Computed values

When the (10-10) facet of hexagonal Y3RuGa3Ge2 in P-62m (17.9 Å film) is calculated with LDA, the electron work function is 3.38 eV.

We ran r2SCAN on the (010) surface of Pb4SnSe2Te3 in C2/m (8.9 Å film) and found that its nearest-neighbor distance averaged over all atoms is 2.933 Å, its z_max − z_min of the slab's atomic positions is 7.248 Å and its minimum atomic pair distance r_min is 2.745 Å.

We ran optB88-vdW on the (110) surface of CaCuBi in F-43m (11.6 Å film) (remark: doubtful: it includes the strain energy of another functional's geometry) and found that its surface energy per unit area is 0.83 J/m^2.

We ran vdW-DF-cx on Co substituting for Ir in LaIrO4 in P21/c (1 in 4) (remark: doubtful: it includes the strain energy of another functional's geometry) and found that its substitution energy E_sub is 0.10 eV.

We ran r2SCAN+D3(BJ)-ATM on Hf_Te in rhombohedral TeO3 in R-3c (1 in 8) and found that its net spin magnetisation per cell is 2 μ_B and its maximum local spin moment is 0.160 μ_B.

We ran PBEsol on the (101) surface of Sc3Ir2Sn in P4/mmm (9.0 Å film) and found that its surface energy per unit area is 1.78 J/m^2.

We ran r2SCAN+SOC on Hg_In in cubic PtIn2 in Fm-3m (1 in 16) and found that its density of states N(E) averaged over approximately EF ± 0.4 eV is 0.396 states/eV per atom.

We ran LDA on the (101) surface of ZrV2Ga4 in I4/mmm (4.0 Å film) and found that its density of states N(E) averaged over approximately EF ± 0.2 eV is 1.050 states/eV per atom.

We ran r2SCAN+D3(BJ) on the (001) facet of orthorhombic NbSn in Cmcm (17.7 Å film) and found that its density of states N(E) averaged over approximately EF ± 0.2 eV is 0.499 states/eV per atom.

When a sheet of Al2Si2P3Br3 in P31m (1 layer) is calculated with sX-LDA (remark: doubtful), the valence band maximum below the vacuum level is 6.57 eV.

We ran LDA on the (010) facet of monoclinic ordered CaGa1.5Al0.5 in Cm (6.7 Å film) (remark: doubtful: it includes the strain energy of another functional's geometry) and found that its surface energy per unit area is 1.07 J/m^2.

We ran PET-OMat-S (machine-learned potential) on a neutral Cd-on-Pb antisite in Pb2CdS3 in P-3m1 (24-atom cell, from the pure elements) and found that its E_f is 0.27 eV.

We ran optPBE-vdW on LiRhZn in Pm and found that its density of states N(E) averaged over approximately EF ± 0.4 eV is 0.587 states/eV per atom.

We ran r2SCAN on In_Ti[0] in cubic Ti3In in Pm-3m (32-atom cell) and found that its mean outward NN displacement Δr around the defect is 0.029 Å and its maximum host-atom displacement is 0.037 Å.

We ran MACE-MPA-0 (machine-learned potential) on orthorhombic Rb2TlBr3 in Immm and found that its ΔHf is -1.60 eV/atom.

We ran LDA on V_O[0] (next to 1 As and 1 Mn) in monoclinic H2MnAsO5 in C2/c (36-atom cell, from the pure elements) (remark: not the ground state; doubtful: it includes the strain energy of another functional's geometry) and found that its E_f is 2.76 eV.

When La8Sb2Te4SeS in C2/m is calculated with r2SCAN, the density of states N(E) averaged over approximately EF ± 0.4 eV is 0.529 states/eV per atom and the enthalpy of mixing ΔH_mix from the P2/m end members La4SbTe2Se and La4SbTe2S is 0.532 meV/atom.

We ran optB88-vdW on monoclinic MgMn2Cl6 in C2/m (remark: not the ground state) and found that its maximum local spin moment is 4.603 μ_B.

When orthorhombic Sr2Pd3ZnAl2Ga2 in I212121 is calculated with PBEsol, the theoretical electronic band gap is 0.00 eV.

When monoclinic Sc3As2Se in C2/m is calculated with PBEsol, the density of states N(E) averaged over approximately EF ± 0.4 eV is 0.309 states/eV per atom.

When tetragonal MnAl in P4/mmm is calculated with PBEsol+DMFT, the maximum long-time d-shell magnetic moment in the paramagnetic phase is 2.236 μ_B and the largest instantaneous d-shell magnetic moment is 2.744 μ_B.

We ran r2SCAN on the (110) facet of tetragonal TaIr in P4/mmm (4.0 Å film) and found that its density of states N(E) averaged over approximately EF ± 0.2 eV is 1.046 states/eV per atom.

We ran WC on a slab model of the (10-10) surface of FeB2 (about 10 Å thick) and found that its electron work function is 4.45 eV.

We ran PBEsol+DMFT on the (100) surface of Co4Ni5 in I4/mmm (3.7 Å film) and found that its maximum long-time d-shell magnetic moment in the paramagnetic phase is 1.490 μ_B, its largest instantaneous d-shell magnetic moment is 1.847 μ_B and its effective mass enhancement is 3.720.

We ran PBEsol on Sb_Cu in orthorhombic Ba2CuO3 in Immm (1 in 5) and found that its substitution energy E_sub is -0.64 eV.

When tetragonal Hf4MoWSi4 in P4/m is calculated with PBEsol, the vL (polycrystal) is 5.592 km/s, the transverse elastic wave velocity in the polycrystal is 3.308 km/s and the θD from elastic constants is 430.4 K.

When a neutral Li interstitial in LaZr2NbO8 in I-4 (24-atom cell, from the pure elements) is calculated with SevenNet-0 (machine-learned potential), the E_f is 0.11 eV.

We ran r2SCAN on K_Ba in tetragonal BaPt2Ga2 in I4/mmm (1 in 5) and found that its substitution energy E_sub is 1.73 eV.

Experimentally, undoped Cu2ZnGeS4 (stannite, I-42m) has a band gap of 2.25 eV (300 K, direct). We ran HSE06 on Si_Zn in stannite Cu2ZnGeS4 (1 in 4) and found that its theoretical widest gap in the density of states around EF is 0.329 eV, its theoretical HOMO-LUMO energy gap ΔEHL is 0.000 eV and its maximum local spin moment is 0.000 μ_B.

We ran PBEsol on tetragonal In4BiTe3 in I4/mmm and found that its density of states N(E) averaged over approximately EF ± 0.4 eV is 0.360 states/eV per atom.

When N_i[0] in cubic NbIrCo4 in F-43m (24-atom cell, from the pure elements) is calculated with r2SCAN, the E_f is 1.40 eV.

We ran PBEsol on orthorhombic AuAg3 in Cmcm and found that its density of states N(E) averaged over approximately EF ± 0.2 eV is 0.308 states/eV per atom.